- germanium vacancy close to the Ge(001)/HfO2 interface, site coordinated to 4 Ge in the Ge layer, 3.2 Å below its upper (001) interface with HfO2 (interface 1): HISS (remark: one site in one model; one charge is only metastable; includes a wider rearrangement of the stack; not converged with the cell's size; an unsure charge correction; the same calculation in HSE06 missed its lab check) +1/-1 trap level above the germanium valence band edge 0.97 eV
- one N atom replacing one O atom in amorphous In-Zn oxide (In:Zn atomic ratio 1:2), originally fourfold-coordinated O site, 2.00 Å to Zn, 2.08 Å to In, 2.09 Å to Zn, 2.09 Å to In: r2SCAN (remark: a learned potential made the glass; not checked against measurements, and a related check on crystals missed; one site in one model; may include the glass's own relaxation; a lower form of another sort isn't counted) (+/-) defect level above the top of the valence band 0.96 eV
- reaction Ru(C2H5)Cp(CO)2* → Ru(CH3CH)Cp(CO)2* + H* on Ru(10-15) precovered with 1.8 (Cp) per nm², 1.69 nm² surface supercell: r2SCAN+rVV10//rev-vdW-DF2 (remark: the same calculation in rev-vdW-DF2 missed its lab check on clean surfaces' barriers; the barrier may be far too high, as the path may not begin at the reactant's lowest pose) transition-state energy relative to the adsorbed reactant 0.31 eV, apparent activation energy relative to the gas-phase reactant -3.24 eV
- atomic N adsorbed on Cu(100), with half a layer of Cl in fourfold hollows (c(2×2)), coverage of 0.99 nm⁻²: RPBE d_min(N_ads-Cu_surf) 1.92 angstrom
- Mo5Si3 thermal ALD with alternating MoO2Cl2 and SiH3CH3 pulses, MoO2Cl2 first, on Si-terminated Mo5Si3(110), doses: 10 Pa for 2 s then 100 Pa for 10 s, with 5 s purges: a mean-field microkinetic model on optB88-vdW//rev-vdW-DF2 (worse than guessing on published processes) (remark: this model missed its lab check; some by-products' volatility is assumed; saturation is unsure, as dense layers rebuild the surface; no growth of Mo5Si3, with solid C favoured; that may be false, as this functional puts deposition too far uphill) net Mo gain per ALD cycle at a substrate temperature of 100 °C 0.00 atoms/nm², net Si gain per ALD cycle at a substrate temperature of 100 °C 0.00 atoms/nm², net Mo gain per ALD cycle at a substrate temperature of 200 °C 0.00 atoms/nm², net Si gain per ALD cycle at a substrate temperature of 200 °C 0.0052 atoms/nm², net Mo gain per ALD cycle at a substrate temperature of 300 °C 0.00 atoms/nm², net Si gain per ALD cycle at a substrate temperature of 300 °C 0.00 atoms/nm²
- reaction NiCl2(g) + SiH3Cl(g) → NiSi(s) + Cl2(g) + H2(g) + HCl(g): CCSD(T) with measured sublimation enthalpies and rev-vdW-DF2's formation energy of the solid change in enthalpy on reaction, ΔH, at 298 K 0.22 eV
- gallium zinc oxide (amorphous, 1 Ga per 5 Zn), Zn atom (bonded to 4 O; 3.49 Å from the defect) at interstitial H (charge -1; as H on metal; nearest metals Zn at 1.6 Å, Zn at 1.8 Å, Zn at 3.1 Å, Zn at 3.2 Å and Ga at 3.3 Å): r2SCAN (remark: such values missed their lab check; a learned potential made the glass; usually not the lowest form at this charge) ⁶⁷Zn C_Q -19.1 MHz, electric field gradient asymmetry parameter 0.75
- GaSb [F-43m], in shear on (111) along [-1-12], other stresses relaxed: r2SCAN separation of the gallium–antimony neighbours most extended by the load when sheared to 17.5% strain 2.707 angstrom, separation of the gallium–antimony neighbours most extended by the load when sheared to 21% strain 2.732 angstrom, separation of the gallium–antimony neighbours most extended by the load when sheared to 24.5% strain 2.763 angstrom, separation of the gallium–antimony neighbours most extended by the load when sheared to 26.8% strain 2.786 angstrom, separation of the gallium–antimony neighbours most extended by the load when sheared to 28% strain 2.800 angstrom, separation of the gallium–antimony neighbours most extended by the load when sheared to 29.8% strain 2.820 angstrom
- a-HfO2 (6.7 OH/nm²), N atom (in a molecule with no bond to the surface; bonded to H and 2 C) of intact adsorbed pyrrole, surface coverage 0.84 nm⁻²: HSE06 ΔSCF on r2SCAN+rVV10 geometries (remark: its lab check passed, but had no case like this; one small patch, and a learned potential made the glass) N 1s binding energy (referenced to the vacuum level of the adsorbate-free surface, calibrated to one measured line) 405.28 eV
- indium zinc oxide (amorphous, 2 In per 1 Zn), Zn atom (with a share of the trapped electrons; neighbours O at 1.90, 1.94 and 2.19 Å; nearest metal In at 2.72 Å; 1.76 Å from the defect) at an O vacancy with one H 3.8 Å away (charge -1; as H on metal; the missing O was bonded to 3 In and 1 Zn; the metals nearest to the vacant site are Zn at 1.8 Å, In at 1.8 Å, In at 2.2 Å, Zn at 2.9 Å and In at 3.2 Å): HSE06 ΔSCF on r2SCAN geometries (remark: not checked against measurements; a learned potential made the glass; it may ionize in a larger cell; metals trap two of the electrons, and in HSE06 such forms are almost never as stable as charge +1; without the cell's charged background, about 0.2 eV higher per unit of positive charge) Zn 2p core-level binding energy shift relative to the Zn average in the defect-free film -0.04 eV
- CH3CHCH2* on Al-terminated D0₂₃ (tI16) ZrAl3(110): r2SCAN+rVV10//rev-vdW-DF2 (remark: the same calculation in rev-vdW-DF2 missed its lab check on binding energies) harmonic Gibbs free energy of adsorption at 10 Pa and 200 °C 0.32 eV, harmonic Gibbs free energy of adsorption at 10 Pa and 300 °C 0.59 eV, harmonic Gibbs free energy of adsorption at 10 Pa and 400 °C 0.85 eV
- In2O3 (amorphous), reaction In-O + CH3OH → In-OCH3 + H-O of one molecule with one In-O bond, at one 2.24 Å bond chosen for a low-lying TS, where the attacked In has 5 O neighbors and the leaving O has 4 In, at 97°, 101° and 135° to the bond: r2SCAN+rVV10 (remark: a learned potential made the glass; other bonds change too; the molecule falls apart with no barrier) ΔZPE of reaction (vs. free molecule + bare glass) 0.16 eV